RbLi2YF6 (space group P4/mmm, No. 123) by r2SCAN -> mass density 4.46 g/cc, decomposition energy (negative if stable) 112 meV/atom, cohesion energy 4.88 eV per atom
NiFeSnS4 (space group P2/m, No. 10) by r2SCAN -> mass density 4.73 g/cc, decomposition energy (negative if stable) 77 meV/atom, cohesion energy 3.92 eV per atom
scheelite-type AgTcO4 (space group I41/a) by r2SCAN+rVV10 -> mass density 5.69 g/cc, decomposition energy (negative if stable) -166 meV/atom, cohesion energy 4.78 eV per atom
TiCl3 (space group P63/m) by PBE -> mass density 1.77 g/cc, decomposition energy (negative if stable) 85 meV/atom, cohesion energy 3.98 eV per atom [lab value: TiCl3 (phase not stated): density 2.71 g/cm³, cohesive energy 3.93 eV per atom (heats of formation)]
KFeO2 (space group R-3m) by r2SCAN -> mass density 4.24 g/cc, decomposition energy (negative if stable) 184 meV/atom, cohesion energy 4.42 eV per atom
CsSrAs (space group P4/nmm, No. 129) by r2SCAN+rVV10 -> mass density 4.04 g/cc, decomposition energy (negative if stable) -60 meV/atom, cohesion energy 2.95 eV per atom
LiRhSi2O6 (space group C2/c, No. 15) by r2SCAN -> mass density 4.17 g/cc, cohesion energy 5.71 eV per atom
Fe3V2O8 (space group P1) by r2SCAN+U -> mass density 4.99 g/cc, decomposition energy (negative if stable) 61 meV/atom
Y3Mg4Ga2 (space group P-62m, No. 189) by r2SCAN -> mass density 3.91 g/cc, decomposition energy (negative if stable) 10 meV/atom, cohesion energy 3.18 eV per atom, density of states at the Fermi level 0.34 per eV per atom
MnCoSb (space group Fm-3m, No. 225) by r2SCAN -> mass density 7.87 g/cc, decomposition energy (negative if stable) -2 meV/atom, cohesion energy 3.69 eV per atom, density of states at the Fermi level 0.34 per eV per atom
Zr2NiPd (space group Amm2, No. 38) by r2SCAN -> mass density 8.08 g/cc, decomposition energy (negative if stable) 28 meV/atom, cohesion energy 5.57 eV per atom, density of states at the Fermi level 0.53 per eV per atom
CrN (space group P63/mmc, No. 194) by PBE -> mass density 6.80 g/cc, decomposition energy (negative if stable) -139 meV/atom, cohesion energy 5.21 eV per atom, density of states at the Fermi level 0.79 per eV per atom [lab value: CrN (NaCl type, Fm-3m): density 6.1 g/cm³ (X-ray density, X-ray powder diffraction), cohesive energy 5.14 eV per atom]
TiVI6 (space group Fdd2, No. 43) by r2SCAN+rVV10 -> mass density 5.12 g/cc, cohesion energy 3.17 eV per atom
(PH4)(PF3)2(PO2F2) (space group P2, No. 3) by r2SCAN+rVV10 -> mass density 1.92 g/cc, decomposition energy (negative if stable) 80 meV/atom, cohesion energy 3.85 eV per atom
MnOsAl (space group P3m1, No. 156) by r2SCAN -> mass density 11.13 g/cc, cohesion energy 5.35 eV per atom, density of states at the Fermi level 0.25 per eV per atom
MnPO4 (space group C2/c, No. 15) by r2SCAN+rVV10 -> mass density 3.85 g/cc, decomposition energy (negative if stable) -44 meV/atom, cohesion energy 5.41 eV per atom [lab value: MnPO4 (purpurite, Pnma): density 3.4 g/cm³]
TiAl2 (space group I41/amd) by r2SCAN -> mass density 3.59 g/cc, decomposition energy (negative if stable) -20 meV/atom, cohesion energy 4.43 eV per atom, density of states at the Fermi level 0.33 per eV per atom [lab value: density 3.512 g/cm³ (X-ray density)]
NdCo2Ge2 (space group I4/mmm, No. 139) by PBE -> mass density 8.12 g/cc, decomposition energy (negative if stable) -58 meV/atom, density of states at the Fermi level 0.69 per eV per atom
MgBeS2 (space group I-42d, No. 122) by r2SCAN -> mass density 2.23 g/cc, decomposition energy (negative if stable) 63 meV/atom, cohesion energy 4.24 eV per atom
Rb2AuSn (space group Cmcm) by r2SCAN -> mass density 4.85 g/cc, decomposition energy (negative if stable) 138 meV/atom, cohesion energy 2.26 eV per atom, density of states at the Fermi level 0.57 per eV per atom
Zr2Pb15S3 (space group P-6m2, No. 187) by r2SCAN -> mass density 9.89 g/cc, decomposition energy (negative if stable) 28 meV/atom, cohesion energy 3.56 eV per atom, density of states at the Fermi level 0.47 per eV per atom
UO3 (space group C2221), no spin by r2SCAN -> mass density 7.88 g/cc, cohesion energy 6.67 eV per atom [lab value: UO3 (orthorhombic): density 7.29 g/cm³ (printed as relative density)]
TiCuZn2 (space group Fm-3m) by r2SCAN -> mass density 7.37 g/cc, decomposition energy (negative if stable) 87 meV/atom, cohesion energy 3.02 eV per atom, density of states at the Fermi level 0.51 per eV per atom
NaMgPtSi (space group P63mc, No. 186) by r2SCAN -> mass density 5.82 g/cc, cohesion energy 3.80 eV per atom, density of states at the Fermi level 0.28 per eV per atom
LiTi2F6 (space group F222, No. 22) by r2SCAN+U -> mass density 2.84 g/cc, decomposition energy (negative if stable) 121 meV/atom
SrSn2As2 (space group R-3m, No. 166) by r2SCAN -> mass density 5.63 g/cc, decomposition energy (negative if stable) -26 meV/atom, cohesion energy 3.44 eV per atom, density of states at the Fermi level 0.01 per eV per atom
VSe2I2 (space group C2/m, No. 12) by r2SCAN+rVV10 -> mass density 5.23 g/cc, decomposition energy (negative if stable) 43 meV/atom, cohesion energy 3.15 eV per atom
Mg2TiRh5B2 (space group P4/mbm, No. 127) by r2SCAN -> mass density 8.12 g/cc, decomposition energy (negative if stable) 2 meV/atom, cohesion energy 5.46 eV per atom, density of states at the Fermi level 0.23 per eV per atom
alpha-quartz-type AlPO4 by r2SCAN -> mass density 2.62 g/cc, decomposition energy (negative if stable) -81 meV/atom, cohesion energy 5.90 eV per atom [lab value: density 2.64 g/cm³ (berlinite, natural crystal)]
ZnSnN2 (space group Pm) by r2SCAN -> mass density 6.54 g/cc, decomposition energy (negative if stable) -65 meV/atom
LaSmAsTe (space group P21/m, No. 11) by PBE -> mass density 6.76 g/cc, decomposition energy (negative if stable) -29 meV/atom, density of states at the Fermi level 0.44 per eV per atom
LiH (space group R3m, No. 160) by PBE -> mass density 0.68 g/cc, decomposition energy (negative if stable) 33 meV/atom, cohesion energy 2.32 eV per atom [lab value: LiH (Fm-3m): density 0.78 g/cm³ (relative density), cohesive energy 467.56 kJ/mol (standard enthalpy of atomisation at 298 K)]